Simulation summary

[HSE12s] Au3SSe3V (R3m): lowest Γ-point phonon frequency excluding acoustic modes (imaginary reported as negative) = 27.86 cm-1
[HSE] In3Mg (Pm-3m): average DOS within approximately ±0.4 eV of the Fermi level = 0.347 states/eV per atom
[SG4] InScTe2 (R-3m): average volume per atom = 28.6 Å^3/atom
[AM05] HfO6Pb2Ti (P4/mmm), P4/mmm ordered phase, 33% dissimilar pairs (remark: doubtful: it includes the strain energy of another functional's geometry): energy relative to the ordered Fm-3m structure = 13.51 meV/atom
[r²SCAN] Sn6GeSi3 (R3m), -1.5% biaxial strain in the (0001) plane: average volume per atom = 28.4 Å^3/atom
[rev-vdW-DF2] PtSn4 (P3_121) (remark: doubtful: it includes the strain energy of another functional's geometry): E_form = -0.28 eV/atom
[r²SCAN] CrO (P42/mmc) (remark: not the ground state): average DOS within approximately ±0.2 eV of the Fermi level = 0.274 states/eV per atom, average band velocity magnitude at E_F = 4.831 10⁵ m/s, spin polarization ratio near the Fermi energy = -33.22 %, largest atomic spin magnetic moment = 3.227 μ_B
[optB88-vdW] filled β-cristobalite-type CsN2Ta: E_form = -1.42 eV/atom
[r²SCAN] BaPd2Sb2Zr (P-3m1): average DOS within approximately ±0.2 eV of the Fermi level = 0.445 states/eV per atom
[DFT-LDA] HgNi2Sc3 (P4/mmm): E_form = -0.54 eV/atom
[r²SCAN+rVV10] SeSn2Te (Cm), uniaxial [100] strain of +0.5%: average volume per atom = 30.1 Å^3/atom
[rev-vdW-DF2] Ga2SeS (R3m), +1% biaxial strain in the (0001) plane: conduction-band effective mass = 0.14 m₀